Calculations on an In atom (bonded to 5 O and 1 H; to 6 O without the defect; 2.10 Å from the defect) at interstitial H (charge -1; as H on metal; nearest metals Ga at 1.7 Å, In at 2.1 Å, In at 2.1 Å, In at 2.9 Å and Ga at 3.2 Å) in a-InGaZnO (In:Ga:Zn = 3:2:1) with r2SCAN (remark: such values missed their lab check, which had only other elements; a learned potential made the glass; usually not the lowest form at this charge) yield a quadrupole coupling C_Q of ¹¹⁵In of 224 MHz and a field-gradient asymmetry η of 0.59.
Calculations on Pd on Nb's site at the 1/2⟨111⟩ edge dislocation in Nb (Im-3m) (Burgers vector 1/2⟨111⟩, line along ⟨112⟩, glide plane (110), one defect per 8.0 Å of line) with PBEsol (remark: the same calculation in r2SCAN missed its lab check in other metals) yield a binding energy to the dislocation (positive if they attract) of 0.17 eV.